{"compound": "clean Si(001)-2×1", "system": "reaction Si2H6(g) → Si2H5* + H* (dissociative adsorption) at facing atoms of two dimer rows (bare Si and bare Si), 2.36 nm² cell", "method": "r2SCAN+rVV10", "remark": "not checked against measurements", "adsorption energy before reaction (negative if bound) [eV]": -0.63}
{"compound": "SiO2(101) (α-cristobalite, 4.9 F/nm²)", "system": "etch step (*O)2SiF2 + CH3F(g) → (*O)SiF3 + *OCH3 (CH3F breaking the Si-O back bond; once the site has reacted with 1 HF), 1.63 nm² cell", "method": "HSE06-D3(BJ)//r2SCAN+rVV10 with a ωB97M-V cluster correction", "remark": "not checked against measurements", "reactant adsorption energy (negative if bound) [eV]": -0.25, "E_rxn (product minus isolated reactants) [eV]": -0.27}